When the Si-site vacancy in the interface region of SiO$_2$ on a 4H-SiC(1$\bar{1}$00) substrate (in 4H-SiC, d = 5.5 Å from interface 1, site CN = 4 (C)) is calculated with HSE06 (remark: one site in one model; the defect moves or rebonds away from this site; this method missed its lab check), the isotropic hyperfine constant a$_{iso}$ for C$\bar{1}$3 on the atom carrying the most spin, charge state 0 is 61.8 MHz.